First-principles data

According to LDA, ordered PbS₀.₂₅Se₀.₅Te₀.₂₅ (Imma) (Imma-type order, 62% pairs of dissimilar atoms) (remark: doubtful: it includes the strain energy of another functional's geometry) has a total-energy difference E − E(ordered P2/m) of 17.19 meV atom⁻¹.
According to CAM-B3LYP, Ga2SeS (R3m) (R3m order with 33% unlike pairs) (remark: doubtful: it includes the strain energy of another functional's geometry) has a total-energy difference E − E(ordered P2/m) of 6.042 meV atom⁻¹.
At the HSEsol level, BaSrCdLaTe4 (Imma) (Imma order with 50% unlike pairs) (remark: doubtful: it includes the strain energy of another functional's geometry) shows a total-energy difference E − E(ordered P2/m) of 1.616 meV atom⁻¹.
At the HSE level, CaPbSn2Te4 (Imma) (Imma order with 62% unlike pairs) shows a total-energy difference E − E(ordered P2/m) of 1.413 meV atom⁻¹.
At the GGA-PBEsol level, Cs₂CaSnO₄ (P1) shows a total-energy difference E − E(ordered P2/m) of -0.951 meV atom⁻¹.
At the SevenNet-l3i5 (machine-learned potential) level, TiPtO₄ (P4̄2₁m) shows a total-energy difference E − E(ordered P2/m) of 32.09 meV atom⁻¹.
According to vdW-DF-C09, ordered Au₂Sn₀.₅Ge₀.₅Sb (Imma) (Imma-type order, 46% pairs of dissimilar atoms) (remark: doubtful: it includes the strain energy of another functional's geometry) has a total-energy difference E − E(ordered P2/m) of 2.486 meV atom⁻¹.
According to HSE, ScAgSn₂Se₄ (P1̄) (atomic ordering with P1̄ symmetry) (remark: doubtful: it includes the strain energy of another functional's geometry) has a total-energy difference E − E(ordered P2/m) of -40.08 meV atom⁻¹.
At the GGA-PBEsol level, ordered CdHf₀.₅Zr₀.₅N₂ (Imma) (Imma-type order, 46% pairs of dissimilar atoms) shows a total-energy difference E − E(ordered P2/m) of 4.921 meV atom⁻¹.
According to GGA-PBEsol, SrCaPb2Te4 (Imma) (Imma order with 46% unlike pairs) has a total-energy difference E − E(ordered P2/m) of 0.111 meV atom⁻¹.
At the PET-OMAD-S (machine-learned potential) level, SrMgSn₂Se₄ (Cmmm) shows a total-energy difference E − E(ordered P2/m) of -60.75 meV atom⁻¹.
At the HSE level, Ni2GaSnAl (P21/m) (remark: doubtful: it includes the strain energy of another functional's geometry) shows a total-energy difference E − E(ordered P2/m) of 4.789 meV atom⁻¹.